Compound, Space group, System, Functional, Remark, Result
N substituting for O at the 180° domain wall on (110) in ferroelectric orthorhombic (Pca2_1) Hf0.5Zr0.5O2, -, "with the tetragonal pattern reversed and the polar layers in register, cations ordered in planes that alternate along c, charge -1, defect at (0.25, 0.75, 0.25) of the non-polar parent's cell, 3-fold O site, one defect per 74 Å² of wall, wall moving with oxygen crossing the cation plane", PBEsol on r²SCAN+rVV10 geometries, not checked against measurements; depends on the cell's width, "domain-wall motion barrier without the defect, for the same wall area 0.256 eV"
Si adatom on the Y-terminated (010) surface of CrB-type YSi, -, "ideal bulk truncation, energetically most favorable termination", RPBE, the same calculation in r2SCAN missed its lab check on pure metals' adatoms; this ideal face wouldn't be stable in equilibrium, migration barrier along [001] 1.28 eV; migration energy Em for motion across [001] 2.26 eV
Pd6/Mo(110), -, "lowest-energy structure found, unreacted with the surface", r²SCAN+rVV10, this method missed its lab check, energy released per atom when isolated adatoms aggregate into the cluster (positive if exothermic) 0.16 eV; energy to remove one atom from the cluster as an isolated adatom 0.21 eV; energy released per atom on forming the adsorbed cluster from free gas-phase atoms (positive if exothermic) 4.97 eV; fragmentation energy into adsorbed clusters of 4 and 2 atoms 0.32 eV; fragmentation energy into adsorbed clusters of 3 and 3 atoms 0.33 eV
"GaN (wurtzite), Sc content 41.7% of cation sites", -, "(0001) film, equibiaxial strain +1%, one SQS realization (Ga28Sc20N48), single polarization domain", DFT-LDA, not checked against measurements, C11 272 GPa; C12 146 GPa; C13 132 GPa; C33 168 GPa; C44 81 GPa
"amorphous Si46N32C26H28 (SiCN:H, [H] = 21 at.%)", -, "reaction Si-N + HF → Si-F + H-N of one molecule with one Si-N bond, one representative 1.79 Å bond, attacked Si coordinated by 3 N and 1 C, leaving N by 3 Si at 116° and 120° to that bond", PBE0-D3(BJ) on r²SCAN+rVV10 geometries, the same calculation in r2SCAN+rVV10 missed its lab check on reaction energies; the glass is a bond-switching model; this glass's gap and easiest reactions may be those of defects; the attacked bond doesn't fully break, product-state energy with the free molecule plus empty glass as the zero of energy (negative = more stable) -0.19 eV
gas-phase reaction Ti(OMe)4 → TiH(OMe)3 + HCHO, -, -, transition-state theory on ωB97M(2)//PBE0-D3(BJ), not checked against measurements; the saddle lies below the separated products, base-10 logarithm of the high-pressure limiting rate constant (in s⁻¹) at 200 °C -12.4; base-10 logarithm of the high-pressure limiting rate constant (in s⁻¹) at 300 °C -7.8; base-10 logarithm of the high-pressure limiting rate constant (in s⁻¹) at 400 °C -4.6
Ni2Si, Pnma, "O trapped at a vacancy of Si, O next to 1 Si and 4 Ni", r2SCAN meta-GGA, not checked against measurements, ZPE-uncorrected E_bind(O_i–vacancy) with attraction taken as positive 0.75 eV; ZPE-corrected binding energy of interstitial oxygen to the vacancy (positive for attraction) 0.73 eV
amorphous In-Ga-Zn-O (In:Ga:Zn = 3:1:2), -, "In atom (bonded to 5 O; 3.98 Å from the defect) at an O vacancy (charge +2; the missing O was bonded to 2 In and 1 Zn; nearest metals Zn at 2.0 Å, In at 2.3 Å, In at 2.6 Å, Ga at 3.2 Å and Zn at 3.3 Å)", HSE06 on r²SCAN geometries, "such values missed their lab check, which had only other elements; a learned potential made the glass", ¹¹⁵In C_Q 186 MHz
amorphous In-Ga-Zn oxide (In:Ga:Zn = 1:3:6), -, "Ga atom (bonded to 4 O; to 5 O without the defect; 1.84 Å from the defect) at an O vacancy (charge +2; the missing O was bonded to 1 Ga and 2 Zn; nearest metals Ga at 1.8 Å, Zn at 2.6 Å, Zn at 3.0 Å, Zn at 3.3 Å and Zn at 3.5 Å)", r2SCAN meta-GGA, such values missed their lab check; a learned potential made the glass; includes a lasting rearrangement of the glass, ⁷¹Ga quadrupole coupling constant (C_Q) -12.4 MHz; electric-field-gradient (EFG) asymmetry η 0.73
α-Al2O3, -, "substitutional In impurity at the Al site, charge -1, spin 1/2, about C3 symmetry, nucleus: Al with 6 O at 1.82 to 1.99 Å, 3.74 Å from the atom with the most spin, mean of 3 alike", HSE06 hybrid DFT, this charge is never the stable one, ²⁷Al quadrupolar coupling constant -3.61 MHz; EFG asymmetry (Vxx − Vyy)/Vzz 0.81; Voronoi spin population of the atom 0.001 electrons; local s-channel spin population (PAW-sphere projection) 0.001 electrons
the gas-phase reaction Y(dmamp)3 → Y(dmamp)2 + dmamp, -, dmamp: 1-dimethylamino-2-methyl-2-propoxo, a collision-limit estimate on r²SCAN-D4//PBE0-D3(BJ), not checked against measurements; the functionals disagree widely, log₁₀ of the upper-bound high-pressure-limit rate coefficient in s⁻¹ at 200 °C -31.7; log₁₀ of the upper-bound high-pressure-limit rate coefficient in s⁻¹ at 300 °C -22.3; log₁₀ of the upper-bound high-pressure-limit rate coefficient in s⁻¹ at 400 °C -15.8
"dissociative electron ionisation of an isolated GeHFCl2 molecule into GeHCl2⁺, atomic fluorine and 2 outgoing electrons", -, -, PBE0-D3(BJ)//ωB97X-D3(BJ), not checked against measurements, thermochemical threshold at 0 K 13.31 eV
"monoclinic (P21/c) ZrO2 with Ga on 3.12% of the cation sites, Sc on 3.12% of the cation sites and compensating vacancies on 1.56% of the O sites", -, "stress-free, one quasi-random Zr30GaScO63 cell", r2SCAN meta-GGA, not checked against measurements, calculated bandgap (counting any defect levels) 4.06 eV
clean C54-TiSi2(001) surface, -, "reaction HfCp2Me2 → C12H15Hf* + H* (by C-H scission; HfCp2Me2 = bis(cyclopentadienyl)dimethylhafnium), 1.57 nm² surface unit cell", rev-vdW-DF2//r²SCAN+rVV10, not checked against measurements; its electronic state is in doubt; other bonds change too; the slab has a lower form, adsorbed-product state energy with respect to the isolated reactants -0.85 eV
amorphous indium gallium oxide with an atomic In:Ga ratio of 2:1, -, "In atom (bonded to 5 O and 1 H; to 6 O without the defect; 1.96 Å from the defect) at an O vacancy holding two H (charge +2; as one H on metal and a hydroxyl; the missing O was bonded to 3 In and 1 Ga; nearest metals In at 2.1 Å, Ga at 2.1 Å, In at 2.4 Å, In at 2.6 Å and In at 3.3 Å)", r2SCAN meta-GGA, "such values missed their lab check, which had only other elements; a learned potential made the glass; the sign means little, as η is near 1", ¹¹⁵In C_Q 138 MHz; electric-field-gradient (EFG) asymmetry η 0.91
an isolated pair of neutral In and Au atoms, -, "lowest electronic state found, classical scattering by the repulsive part of the potential, by centre-of-mass energy", scalar-relativistic MP2, not checked against measurements, diffusion cross section at 100 eV 5.76 Å²; diffusion cross section at 300 eV 3.79 Å²